DFT results

AlN(0001) with its top Al layer fully capped by OH and H<sub>2</sub>O in a 3:1 ratio, surface O atom (bonded to 2 H and Al; donating an H bond to Cl, donating an H bond to O; level with the adsorbate-free surface's top heavy atom) beside reacted HCl (split into Cl (with no bond to the surface) and H (on O)), θ = 1.00 nm⁻²; HSE06 ΔSCF on r²SCAN+rVV10 geometries (remark: its lab check passed, but had no case like this; the slab has an unscreened polarization field; the surface is metastable, as it has a lower form; the slab's own field lowers the top's lines by roughly 0.55 eV against the substrate's; other products may be lower); O 1s BE (vs. E<sub>vac</sub> of the adsorbate-free surface, one-point calibration to experiment) 537.77 eV
α-cristobalite SiO2(101) with 4.9 single silanols per nm², surface O atom (bonded to Si, and to In of the adsorbate; 0.4 Å below the adsorbate-free surface's top heavy atom) beside the adsorbed product of the step O-InCl2* + Sb(SiMe3)3 → O-InCl(Sb(SiMe3)2)* + SiMe3Cl (earlier: InCl3 monomer binds at O-H and loses Cl as HCl), coverage 0.61 per nm²; PBEsol ΔSCF on r²SCAN+rVV10 geometries (remark: its lab check passed, but had no case like this; the product may have lower forms; less sure, as electrons probably drifted into a level that the hole pulls down); O 1s BE (vs. E<sub>vac</sub> of the adsorbate-free surface, one-point calibration to experiment) 536.09 eV; O 1s BE shift from the substrate signal -1.86 eV